Simulation summary

Q: What does HSE06 give for a vacancy of Si next to interstitial H in zinc-blende SiGe (F-43m) (an ordered alloy, charge -1, spin 1, about C3v symmetry)?
A: The integrated spin density summed over all Ge sites is 1.28 electrons, the integrated spin density summed over all H sites is 0.07 electrons and the integrated spin density summed over all Si sites is 0.65 electrons.

Q: What does RPBE on rescaled rev-vdW-DF2 geometries give for B in place of one Cu atom 2.5 Å below the Cu(110) surface (remark: the same calculation in rev-vdW-DF2 missed its lab check on pure metals)?
A: The substitutional impurity formation energy (μ_B set by gaseous BH₃ minus 3/2 H₂, μ_Cu by bulk solid Cu) is 0.90 eV.

Q: What does r²SCAN+rVV10 give for the reaction [C4H8O]* + Mo(CO)6 → [C4H8O]Mo(CO)5* + CO at a full inhibitor layer of butanal (bound by butanal → C4H8O*; 0.9 per nm²) on a-Si₃N₄ surface bearing 4.3 NH₂ groups and 4.3 NH groups per nm² (1.16 nm² cell) (remark: not checked against measurements; its edge-sharing tetrahedra may be unusually reactive; one patch of a glass that a learned potential made; the slab has a lower form)?
A: The final-state energy with products adsorbed, relative to reactants at infinite separation is 1.44 eV.

Q: What does ωB97M-V/SMD//B3LYP-D4 give for Si–N bond cleavage in the silicon nitride cluster model Si(NH₂)₃-NHSiH₃ by F⁻ with NH₄⁺ in aqueous solution (3 further explicit waters, etchant at 1 mol/L, its parts already together, associative path) (remark: this method missed its lab check)?
A: The electronic energy of the product complex relative to the isolated reactants is -103.4 kJ/mol.

Task: estimate the r²SCAN result for nitrogen-site oxygen paired with nitrogen-site oxygen (O_N–O_N) in AlN (charge 0) (remark: such values missed their lab check).
Answer: ΔEB(N 1s) w.r.t. perfect bulk (initial-state approx., 1 atom, 4.2 Å from defect center) 0.01 eV, ΔEB(N 1s) w.r.t. perfect bulk (initial-state approx., 1 atom, 4.8 Å from defect center) -0.33 eV and ΔEB(N 1s) w.r.t. perfect bulk (initial-state approx., 1 atom, 4.9 Å from defect center) -0.38 eV

Task: estimate the CCSD(T)//ωB97X-D3(BJ) result for the dissociative attachment process e + ZnCl₂(PH₃) → Cl⁻ + ZnCl(PH₃) in the gas phase (remark: not checked against measurements).
Answer: 0 K thermochemical threshold energy 1.08 eV

Task: estimate the ωB97M-V/C-PCM//B3LYP-D4 result for the Si-Si bond-breaking attack of OH⁻(aq) on the Si(OH)₃-SiH₃ cluster model of silicon (4 further explicit waters, etchant at 1 mol/L, associative path) (remark: this method missed its lab check).
Answer: largest free energy barrier at 25 °C measured from the reactants or any preceding minimum 53.1 kJ/mol and log10 of the Eyring rate constant per bond (s⁻¹) at 25 °C and 1 M etchant 3.5

Task: estimate the r²SCAN ΔSCF result for a Mo atom (bonded to 2 O at 2.18 to 2.38 Å and 9 Mo at 2.59 to 3.23 Å; in the electrode's outer plane) in a stack of amorphous SiO₂ film with Mo(110) top and bottom electrodes and 1.8 × 10¹⁴ cm⁻² of extra oxygen (remark: atoms' shifts narrowly missed their lab check; one small model of the interface; the stack has a lower, rebuilt form).
Answer: Mo 3d5/2 core-level binding energy referenced to EF and calibrated against one experimental peak 228.37 eV and EB(Mo 3d) − mean EB(Mo 3d, electrode interior) 0.30 eV